{"formula": "Ba2La2Se5", "sg": "Cmcm", "xc": "DD-RSH-CAM with spin-orbit coupling", "theoretical excess of the least direct gap over the band gap by DD-RSH-CAM [eV]": 0.18}